Compound, Symmetry, Theory, Imaginary part of the interband dielectric function at 3 eV, Imaginary part of the interband dielectric function at 5 eV
triclinic Tb10B2Br15, P-1, r2SCAN+rVV10, 2.4, 2.2